Simulation summary

## Mo-Pd compound MoPd$_4$ (R$\bar{3}$m)
optB86b-vdW results
mean atomic volume: 15.0 Å³ per atom

## β-Cu$_2$V$_2$O$_7$
r²SCAN+U results
formation energy: -1.79 eV/atom

## Na$_3$SbO$_4$ (P2/c)
AMSET without the carriers' screening of phonons (r²SCAN's bands fitted to HSE06's, with spin-orbit coupling) results
μ$_n$ at 900 K from AMSET: 6 cm2/V·s
AMSET power factor at 900 K and optimal electron doping: 1.6 μW/(cm K²)
Seebeck coefficient calculated with AMSET at 900 K and an electron concentration of 10¹⁹ cm⁻³: -316 μV K⁻¹
ZT at optimal n-type doping (T = 900 K, assumed κ$_L$): 0.13
second-best-axis μ$_n$ at 900 K computed with AMSET: 5 cm2/V·s
electron POP scattering rate at 900 K (undoped crystal): 718.4 per ps

## Co2Te3O8 (C2/c)
derived from displacements and Berry phases for the dielectric response (r²SCAN+U) results
lowest polar phonon frequency: 117 cm⁻¹